DFT results

Compound	Space group	Theory	Remark	Result
Na2BiSbO6	P21/c, No. 14	DFT (r2SCAN)	-	energy relative to competing phases 46 meV per atom
Cs15Ca16CrI16Br32	Cm, No. 8	r2SCAN0	-	energy relative to competing phases 21 meV per atom
EuMg3(BF4)8	P-1, No. 2	r2SCAN+rVV10	-	energy relative to competing phases 24 meV per atom
lanthanum oxide nitrate	P-62m, No. 189	DFT (r2SCAN)	-	energy relative to competing phases 40 meV per atom
Ba7MgIr8F48	P1, No. 1	DFT (r2SCAN)	with spin-orbit coupling	energy relative to competing phases 31 meV per atom
Ti3Au4C2	P63/mmc	DFT (r2SCAN)	with spin-orbit coupling	energy relative to competing phases 46 meV per atom
Zr4Si5Se	Cmcm, No. 63	DFT (r2SCAN)	-	energy relative to competing phases 12 meV per atom; N(EF) 0.28 per eV per atom
Sn(PO4)(OH)·H2O	P-1, No. 2	DFT (r2SCAN)	-	energy relative to competing phases 24 meV per atom
Ca16SmCu31O64	P-1, No. 2	r2SCAN+U	-	energy relative to competing phases 21 meV per atom
zirconium monogermanide	Fm-3m, No. 225	DFT (r2SCAN)	-	energy relative to competing phases 20 meV per atom; N(EF) 0.20 per eV per atom
W2MoGeSi5	Cmmm, No. 65	DFT (r2SCAN)	with spin-orbit coupling	energy relative to competing phases 33 meV per atom
Zn2Be4SeS5	Cm	r2SCAN+rVV10	-	energy relative to competing phases 37 meV per atom
LiAu3Ti2O6	C2/m, No. 12	DFT (r2SCAN)	with spin-orbit coupling	energy relative to competing phases 35 meV per atom
Sc7GaN7	P4/mmm, No. 123	DFT (r2SCAN)	-	energy relative to competing phases 93 meV per atom; N(EF) 0.13 per eV per atom
Li4MgZn2S5	P-4m2, No. 115	DFT (r2SCAN)	-	energy relative to competing phases 24 meV per atom
Li7AgCo8C32O32	R3m, No. 160	DFT (r2SCAN)	-	energy relative to competing phases 348 meV per atom
BiReO5	P-1, No. 2	r2SCAN+rVV10	-	energy relative to competing phases 9 meV per atom
Ba2NdFe3O9	P-3c1, No. 165	r2SCAN+U	-	energy relative to competing phases 35 meV per atom
Ti2Ir2Au2Al	I4/mmm, No. 139	DFT (r2SCAN)	-	energy relative to competing phases 130 meV per atom; E_coh 5.56 eV/atom; N(EF) 0.54 per eV per atom
BaPbScTaO6	R3m, No. 160	DFT (r2SCAN)	-	energy relative to competing phases 8 meV per atom
γ-CuI	F-43m	r2SCAN+rVV10	with spin-orbit coupling	energy relative to competing phases 34 meV per atom
NbRh3Pd2	P-3m1, No. 164	DFT (r2SCAN)	-	energy relative to competing phases 32 meV per atom; N(EF) 0.78 per eV per atom
SrLa3Al4O12	P4/mmm	DFT (r2SCAN)	-	energy relative to competing phases 22 meV per atom; N(EF) 0.42 per eV per atom
W5ReSi12	Cmme, No. 67	DFT (r2SCAN)	-	energy relative to competing phases 29 meV per atom; E_coh 6.04 eV/atom; N(EF) 0.13 per eV per atom
RbBa2La18Cu32Au6	R-3m, No. 166	DFT (r2SCAN)	-	energy relative to competing phases 23 meV per atom; N(EF) 0.64 per eV per atom
Ti2GeSi3	Amm2, No. 38	DFT (r2SCAN)	-	energy relative to competing phases 37 meV per atom; E_coh 5.03 eV/atom; N(EF) 0.21 per eV per atom
Hf16Ta4TlC16Sb8	P-3m1, No. 164	r2SCAN+rVV10	-	energy relative to competing phases 38 meV per atom; N(EF) 0.29 per eV per atom
Y6Hf5N9	R-3m, No. 166	DFT (r2SCAN)	-	energy relative to competing phases 30 meV per atom; E_coh 6.75 eV/atom; N(EF) 0.27 per eV per atom
Ni3Ta7O20	Cmmm	DFT (r2SCAN)	-	energy relative to competing phases 60 meV per atom; E_coh 6.90 eV/atom
CaY4AgAlBi	Fmmm, No. 69	DFT (r2SCAN)	-	energy relative to competing phases 35 meV per atom; N(EF) 0.70 per eV per atom
Be3B7N7Te3	P-3, No. 147	DFT (r2SCAN)	-	energy relative to competing phases 40 meV per atom
copper(II) bisulfate	P21/c, No. 14	r2SCAN+U+rVV10	-	energy relative to competing phases 15 meV per atom